At the DFT-PBEsol level, MgPbPAs [I2<sub>1</sub>2<sub>1</sub>2<sub>1</sub>] shows a lowest q = 0 optical phonon frequency ν<sub>opt</sub> (minus sign if imaginary) of 48.96 cm⁻¹.
At the PET-MAD-S 1.6 (machine-learned potential) level, NbRu<sub>2</sub>Pt [P4/mmm] shows a lowest q = 0 optical phonon frequency ν<sub>opt</sub> (minus sign if imaginary) of 110.8 cm⁻¹.
At the DFT-HSE06 level, MgCd<sub>5</sub>Te<sub>6</sub> [C222] (under +1.5% shear between [010] and [001]) shows a lowest q = 0 optical phonon frequency ν<sub>opt</sub> (minus sign if imaginary) of 37.75 cm⁻¹.
According to PET-OMAD-S (machine-learned potential), NaLiK2S2 [C2] has a lowest q = 0 optical phonon frequency ν<sub>opt</sub> (minus sign if imaginary) of 57.63 cm⁻¹.
At the DFT-HSE06 level, ordered CuSn<sub>0.5</sub>Si<sub>0.5</sub>O<sub>3</sub> [Pmm2] (remark: not the ground state) shows a lowest q = 0 optical phonon frequency ν<sub>opt</sub> (minus sign if imaginary) of 22.48 cm⁻¹.
At the DFT-r2SCAN level, InGa2AlAs4 [Amm2] shows a lowest q = 0 optical phonon frequency ν<sub>opt</sub> (minus sign if imaginary) of 50.95 cm⁻¹, a lattice thermal conductivity at 300 K, averaged over x, y and z of 22.55 W/(m·K) and an orientation-averaged phonon thermal conductivity at 300 K for isotopically pure material of 22.76 W/(m·K).
According to DFT-PBEsol, Nb3CuN [Pm-3m] has a lowest q = 0 optical phonon frequency ν<sub>opt</sub> (minus sign if imaginary) of 132.4 cm⁻¹.
At the DFT-PBEsol level, Ag<sub>2</sub>ZnGa [I-4m2] shows a lowest q = 0 optical phonon frequency ν<sub>opt</sub> (minus sign if imaginary) of 96.88 cm⁻¹, a phonon-limited basal-plane resistivity at 300 K of 10.62 μΩ cm, a ρ<sub>c</sub> (phonon-limited, 300 K) of 23.17 μΩ cm, an EPC constant λ of 0.576 and a conduction-electron mean free path at 300 K of 9.077 nm.